DFT results

HSE06 gives Na_Al in magnesium aluminium oxide spinel (remark: the host's gap may be too narrow) a (1+/0) level relative to the valence band maximum of 0.45 eV, a (1+/0) level's depth below the conduction band minimum of 6.73 eV, a (0/1−) level relative to the valence band maximum of 1.30 eV and a (0/1−) level's depth below the conduction band minimum of 5.88 eV.